{"compound": "a free-standing (100) film of 2 cation layers cut from rutile (P42/mnm) GeO2", "system": "bare", "method": "LDA on r2SCAN+rVV10 geometries", "remark": "not checked against measurements; the film left that phase as it relaxed, and what it became depends on the search", "surface excess energy per unit area relative to the parent crystal, averaged over both sides [J m⁻²]": 0.989, "relative energy E_rel (bulk P42/mnm rutile = 0) [meV per cation]": 781.7, "size of the vacuum-level shift from one face to the other [eV]": 0.00}
{"compound": "the gas-phase reaction CH3NHCN → CH3NCN + H", "method": "PBE0-D3(BJ)", "remark": "not checked against measurements", "Δ_rH(298 K) [kJ mol⁻¹]": 361.8, "entropy change of the reaction at 298 K and 1 bar [J/(mol K)]": 114}
{"compound": "an isolated pair of neutral Ba and Hg atoms", "system": "lowest electronic state found, relative to the separate atoms", "method": "scalar-relativistic MP2", "remark": "not checked against measurements", "interatomic potential energy U(r) at r = 1.8 Å [eV]": 16.61, "interatomic potential energy U(r) at r = 2 Å [eV]": 8.775, "interatomic potential energy U(r) at r = 2.2 Å [eV]": 4.931, "interatomic potential energy U(r) at r = 2.4 Å [eV]": 2.745, "interatomic potential energy U(r) at r = 2.6 Å [eV]": 1.599, "interatomic potential energy U(r) at r = 2.8 Å [eV]": 0.901}
{"compound": "conversion of Si(NH2)(OSiH3)3 and H2O to Si(OH)(NH2)(OSiH3)2 and SiH3(OH) in an aqueous medium", "system": "undissociated molecules at 1 mol/L in pure water, no explicit solvent", "method": "DLPNO-CCSD(T)/CBS//B3LYP-D4 plus ωB97M-V/SMD solvation", "remark": "checked against only a few measurements", "G(products) − G(reactants) at 25 °C [kJ mol⁻¹]": 6.8}
{"compound": "the gas-phase reaction SiH3(OiPr) → SiH2 + iPrOH", "method": "PBE0-D3(BJ)", "imaginary frequency of the transition state (absolute value) [1/cm]": 1558, "breaking Si-H bond length in the transition state [angstrom]": 1.629, "breaking Si-O bond length in the transition state [angstrom]": 1.851, "transition-state O-H bond length (bond being formed) [angstrom]": 1.259}
{"compound": "BNi", "space_group": "Cmcm", "system": "r2SCAN structure, axes a < c < b", "method": "HSE06 + Boltzmann transport with a constant mean free path", "remark": "the same calculation in r2SCAN missed its lab check", "apparent Hall density at T = 295 K based on the magnitude of the average R_H [×10²² cm⁻³]": 4.92, "ratio of Hall mobility to mean free path (in nm) at 295 K [cm²/(V s)]": 1.17}
{"compound": "B6Ni12Sr", "space_group": "R-3m", "system": "r2SCAN structure", "method": "r2SCAN with spin–orbit coupling + Boltzmann transport with a constant relaxation time", "remark": "the same calculation in r2SCAN missed its lab check on Hall coefficients for a constant mean free path", "295 K ordinary Hall coeff. (low field, B along a, − for electrons, + for holes) [×10⁻¹⁰ m³/C]": -1.18, "low-field ordinary Hall coeff. (295 K, B ∥ c, n-type negative) [×10⁻¹⁰ m³/C]": -0.260, "directional mean of the ordinary Hall coefficient for ω_cτ ≪ 1 at 295 K (R_H < 0 for electrons) [×10⁻¹⁰ m³/C]": -0.875}
{"compound": "substrate-free HfO2 film 6 cation layers thick, cut parallel to the (110) plane of the tetragonal P42/nmc crystal", "system": "indexed on a 3.6 × 3.6 × 5.2 Å cell, with 2 HCl taken up on each face per 26 Å² cell", "method": "HSE06 on r2SCAN+rVV10 geometries", "remark": "not checked against measurements", "energy of the uncleaved crystal above the bulk monoclinic phase (space group P21/c) [meV per cation]": 154.7}
{"compound": "amorphous multicomponent oxide with In, Ga and Zn cations in a mole ratio of 5:1:6", "system": "O atom (bonded to 1 In and 3 Zn; 3.95 Å from the defect) at interstitial H (charge -1; as a hydroxyl; nearest metals Zn at 2.4 Å, Zn at 2.5 Å, Zn at 2.5 Å, Ga at 2.7 Å and In at 2.8 Å)", "method": "r²SCAN", "remark": "such values missed their lab check; a learned potential made the glass; it may ionize in a larger cell; metals trap two of the electrons, and in HSE06 such forms are almost never as stable as charge +1; includes a lasting rearrangement of the glass; the sign means little, as η is near 1", "oxygen-17 quadrupolar coupling C_Q [MHz]": -3.03, "electric-field-gradient (EFG) asymmetry η": 0.93}
{"compound": "AlN(0001) with 3/4 ML NH2 and 1/4 ML NH3 on the top-layer Al atoms", "system": "MoOCl4 adsorbed, 1.00 nm² cell", "method": "rev-vdW-DF2//r2SCAN+rVV10", "remark": "not checked against measurements; an electron probably moves on adsorption; the adsorbed molecule is an ion; the polar slab has an unscreened field", "molecular E_ads, negative for exothermic adsorption [eV]": -0.75}
{"compound": "Al2SiO5 in non-crystalline form", "system": "reaction Si-O + NH3 → Si-NH2 + H-O of one molecule with one Si-O bond, at one 1.66 Å bond picked as typical, with the attacked Si bonded to 4 O, and the leaving O to 1 Si and 2 Al at angles of 106° and 116° to the bond", "method": "PBE0-D3(BJ) on r2SCAN+rVV10 geometries", "remark": "the same calculation in r2SCAN+rVV10 missed its lab check on reaction energies; a learned potential made the glass; other bonds change too; the search is unsure in glasses with a metal; the attacked bond doesn't fully break", "energy of reaction from the separated gas molecule and glass, negative when energetically favored [eV]": 1.12}
{"compound": "amorphous oxide of In and Zn in the atomic ratio 1:5", "system": "O vacancy (charge +1; the missing O was bonded to 2 In and 2 Zn; nearest metals Zn at 2.0 Å, In at 2.3 Å, Zn at 2.5 Å, In at 2.9 Å and Zn at 3.3 Å)", "method": "r²SCAN", "remark": "not checked against measurements; a learned potential made the glass; it may ionize in a larger cell; this form is never the stable one in HSE06", "standard deviation σ of the entire In, Ga and H hyperfine pattern in ESR [mT]": 186.3, "overall ESR hyperfine broadening from In, Ga and H nuclei (standard deviation σ, single dominant nucleus excluded) [mT]": 33.2, "effective fraction of the ~150-atom cell over which the spin is delocalised (participation ratio)": 0.146}
{"compound": "bare MgO(100)", "system": "reaction Mg* + 2 H(Me2amd)(g) → Mg vacancy holding 2 H + Mg(Me2amd)2(g) (Me2amd = N,N'-dimethylacetamidinate) at a top Mg atom (originally bonded to 5 O), 1.41 nm² cell", "method": "RPBE//r2SCAN+rVV10", "remark": "r2SCAN+rVV10 missed its lab check on which materials etch", "overall reaction energy per atom removed [eV]": 1.59}
{"compound": "molybdenum adatom on rhenium (0001)", "method": "transition-state theory on RPBE with r2SCAN+rVV10's prefactor", "remark": "the same calculation in r2SCAN+rVV10 missed its lab check on barriers", "per-path rate constant for hopping in the lowest-barrier direction at 25 °C [s⁻¹]": 1.4e+07, "per-path rate constant for hopping in the lowest-barrier direction at 100 °C [s⁻¹]": 1.6e+08, "per-path rate constant for hopping in the lowest-barrier direction at 250 °C [s⁻¹]": 2.6e+09, "per-path rate constant for hopping in the lowest-barrier direction at 400 °C [s⁻¹]": 1.2e+10}
{"compound": "dissociation of gaseous Al(O2CH)3 into Al(O2CH)2 and O2CH", "method": "ωB97M-V//ωB97X-D3(BJ)", "remark": "not checked against measurements", "energy required to break the bond at T = 0 K [eV]": 6.18}
{"compound": "Σ11 (113)[1-10] symmetric tilt grain boundary in diamond-cubic Si", "method": "HSE", "remark": "not checked against measurements", "ideal work of separation [J m⁻²]": 2.74}